Task: estimate the PBE+D3 result for Al3NP2 (P3m1, #156).
Answer: theoretical gap between filled and empty levels 0.095 eV

Q: What does PBE+D4 give for Sb4Se3Te3 (P-1)?
A: The theoretical gap between filled and empty levels is 0.129 eV.